According to PET-MAD-S 1.6 (machine-learned potential), Zr2RuZn (No. 123) has a bulk modulus of 118 GPa.
At the optPBE-vdW level, RbKAu2Se2 (No. 164) shows a bulk modulus of 33 GPa.
According to r2SCAN, Ga2Al3As5 (No. 5) has a bulk modulus of 75 GPa.
At the PET-OMAD-S (machine-learned potential) level, Sr3STe2 (No. 164) shows a bulk modulus of 39 GPa.
According to HSE06, Ti2ZnSn (No. 119) has a bulk modulus of 117 GPa.
At the HISS level, HfZr3Hg2 (No. 99) shows a bulk modulus of 119 GPa.
According to PBEsol, Ti3VC4 (Pm-3m) has a bulk modulus of 281 GPa.
At the PBEsol level, CaRh3Sn2 (P6mm) shows a bulk modulus of 120 GPa.
According to r2SCAN, HgZrPd (No. 129) has a bulk modulus of 91 GPa.
According to PET-OMAD-S (machine-learned potential), Ba2HfTiRh2Sb4 (No. 21) has a bulk modulus of 61 GPa.
At the PET-OMat-S (machine-learned potential) level, Cd8S6SeTe (No. 160) shows a bulk modulus of 49 GPa.
According to PET-OMat-S (machine-learned potential), BeZn3S2Se2 (No. 35) has a bulk modulus of 66 GPa.
At the PET-OMat-S (machine-learned potential) level, La2CuNi2 (No. 71) shows a bulk modulus of 76 GPa.
According to PET-MAD-S 1.6 (machine-learned potential), NbMo5PtAg (No. 25) has a bulk modulus of 201 GPa.
At the PBEsol level, AlGa3N2P2 (No. 156) shows a bulk modulus of 111 GPa.
At the EAM (force field) level, Ta4W5 (P-3m1) shows a bulk modulus of 249 GPa.
According to PET-OMat-S (machine-learned potential), NiCu3Ga2 (No. 164) has a bulk modulus of 117 GPa.
At the PBEsol level, Mg6PdIn2 (No. 189) shows a bulk modulus of 47 GPa.
According to HISS, Pt3Tl (No. 221) has a bulk modulus of 215 GPa.
According to PBEsol, InGa4Al2Sb7 (No. 160) has a bulk modulus of 50 GPa.
According to PET-MAD-S 1.6 (machine-learned potential), Ca2AgCuP2 (No. 187) has a bulk modulus of 70 GPa.
At the PBEsol level, NbIrPb (No. 216) shows a bulk modulus of 176 GPa.
At the PET-OMat-S (machine-learned potential) level, Zr3VO (No. 221) shows a bulk modulus of 115 GPa.
According to PBEsol, Cr2Rh (No. 227) has a bulk modulus of 277 GPa.
At the LC-ωPBE level, MgVO2 (No. 12) shows a bulk modulus of 181 GPa.
According to PET-OMat-S (machine-learned potential), V4Pt (R-3m) has a bulk modulus of 202 GPa.
At the PET-MAD-S 1.6 (machine-learned potential) level, MgInAlSe4 (I-4) shows a bulk modulus of 34 GPa.
According to PBEsol, YRu6P4 (No. 187) has a bulk modulus of 258 GPa.
At the PET-OMAD-S (machine-learned potential) level, ZrInSi2 (No. 123) shows a bulk modulus of 105 GPa.
According to PBEsol, WNi3Cd2 (No. 123) has a bulk modulus of 170 GPa.
At the rVV10 level, Mg2PbSiP4 (No. 82) shows a bulk modulus of 58 GPa.
At the BLYP level, BaTa2O6 (P-31m) shows a bulk modulus of 94 GPa.